Computed values

monoclinic HfO2 (P21/c), Al on Hf's site next to interstitial F / r2SCAN meta-GGA (remark: Al_Hf–F_i(0) can rearrange into a lower defect; Al_Hf–F_i can rearrange into a lower defect; the host may rearrange around F_i(0); F_i can rearrange into a lower defect) / pair binding energy ((Al_Hf-F_i)^× formed from Al_Hf^× + F_i^×, energy released on pairing) 1.72 eV
GaCoDy3Se7 (P63, No. 173), (10-10) slab, top layer half a layer of Co, then Se, Se, Se, Dy, Dy, Se, GaSe, Dy, Se, Se, Se, Se, Dy, GaSe, Se, Dy, Dy, Se, Se, Se and 2 Co, from the bulk band edges / r2SCAN meta-GGA (remark: 4f levels left out) / VBM depth below vacuum 5.74 eV